Simulation summary

With rev-vdW-DF2 on r²SCAN+rVV10 geometries, we obtain for the reaction Nb-O + HCl → Nb-Cl + H-O of one molecule with one Nb-O bond in Nb₂O₅ in non-crystalline form (one scissile bond of 2.09 Å selected for a low-lying transition state, with 5 O around the target Nb and 2 Nb around the leaving O, whose other bond is at 127° to it) (remark: the same calculation in r2SCAN+rVV10 missed its lab check on reaction energies; a learned potential made the glass; other bonds change too; the search is unsure in glasses with a metal; the molecule falls apart with no barrier; the attacked bond doesn't fully break) a reaction energy (from the free gas and the empty glass, negative if favourable) of -1.06 eV.
With RPBE//rev-vdW-DF2, we obtain for the reaction cyclo[C(CH(CH2)(CH3))CHCHC(CH3)CHCH]* + O* → cyclo[C(C(CH2)(CH3))CHCHC(CH3)CHCH]* + OH* on Ru(10-15) (remark: not checked against measurements) a reaction energy (each species adsorbed separately) of -0.11 eV.
With optB88-vdW//rev-vdW-DF2, we obtain for *Hf(CH₃)₂ + *H → *Hf(CH₃) + *CH₄ on the mixed Hf/N-terminated HfN(100) surface (remark: this method puts whole depositions too far uphill) a reaction energy (each species adsorbed separately) of 1.16 eV.
With RPBE//rev-vdW-DF2, we obtain for the decomposition of adsorbed RhCl(CO) to adsorbed RhCl and CO over the rhodium (211) surface with 5.6 preadsorbed CO per square nanometer (simulation cell of 1.07 nm² in the surface plane) (remark: this method puts whole depositions too far uphill; an adsorbed state may be short-lived) a reaction energy (each species adsorbed separately) of 0.03 eV.
Calculations on the elementary step CH₃NCH₂* → CH₃NCH* + H* on D0₂₃-type ZrAl₃(110) with Al termination with rev-vdW-DF2 (remark: not checked against measurements) yield a reaction energy (each species adsorbed separately) of -0.15 eV.
Calculations on the reaction CN* → C* + N* on Al/Co-terminated CoAl(110) precovered with 6.6 Al(CH3) per nm² (simulation cell of 0.91 nm² in the surface plane) with optB88-vdW//rev-vdW-DF2 (remark: not checked against measurements; the program warned about an electronic state) yield a reaction energy (each species adsorbed separately) of 0.67 eV.
With optB88-vdW//rev-vdW-DF2, we obtain for the reaction Si2H6* → 2 SiH3* on Si-terminated MnP-type RhSi(011) (axes b < a < c) precovered with 12.6 Si per nm² (simulation cell of 1.58 nm² in the surface plane) (remark: not checked against measurements; the search may have missed a lower arrangement of the layer) a reaction energy (each species adsorbed separately) of -0.96 eV.
Calculations on CHC(O)CCHCHC(ads) → CCHCHCCO(ads) + CH(ads) on Pt(111) with r²SCAN+rVV10//rev-vdW-DF2 (remark: not checked against measurements) yield a reaction energy (each species adsorbed separately) of -0.84 eV.